DFT results

Formula	Case	Functional	Remark	Result
germanium (Ge)	gallium–vacancy pair, at the measured lattice, charge -3, atom: Ga with 3 Ge at 2.42 to 2.43 Å, part of the defect	r²SCAN ΔSCF	such values missed their lab check, which had only other elements; one k-point can split like atoms by about 0.3 eV	initial-state contribution to the Ga 2p core-level shift relative to substitutional Ga on the Ge site in charge state -1 0.26 eV
gallium monophosphide (GaP)	gallium–phosphorus divacancy, charge 0, atom: Ga with 3 P at 2.29 to 2.31 Å, 2.9 Å from the defect	r²SCAN ΔSCF	such values missed their lab check, which had only other elements; one k-point can split like atoms by about 0.3 eV	initial-state term of ΔE_B(Ga 2p) (defective minus perfect crystal) 0.78 eV